According to r²SCAN shifted to the HSE06 gap, trigonal Tl2Ga2Sb2O7 [P-3m1] has a refractive index at long wavelengths of 1.99, an electronic permittivity of 3.94, a refractive index at 589 nm of 2.05, a birefringence at long wavelengths of 0.027, a birefringence at 589 nm of 0.032 and a Abbe number of 20.

At the r²SCAN+rVV10 shifted to the HSE06 gap level, rhombohedral Fr4ZnAs2 (francium zinc arsenide) [R-3m] shows a refractive index at long wavelengths of 2.41, an electronic permittivity of 5.80, a refractive index at 589 nm of 3.09, a birefringence at long wavelengths of 0.235, a birefringence at 589 nm of 0.247 and an onset of direct absorption at 1 per μm of 1.92 eV.

At the r²SCAN+rVV10 shifted to the HSE06 gap level, trigonal Sr3(SH)4S [P-3m1] shows a refractive index at long wavelengths of 1.86, an electronic permittivity of 3.46, a refractive index at 589 nm of 1.91, a birefringence at long wavelengths of 0.011, a birefringence at 589 nm of 0.021 and a Abbe number of 24.

At the r²SCAN shifted to the HSE06 gap with spin–orbit coupling level, rhombohedral Na2TeBr6 [R-3] shows a refractive index at long wavelengths of 2.22, an electronic permittivity of 4.93, a refractive index at 589 nm of 2.44, a birefringence at long wavelengths of 0.006, a birefringence at 589 nm of 0.015 and a Abbe number of 5.7.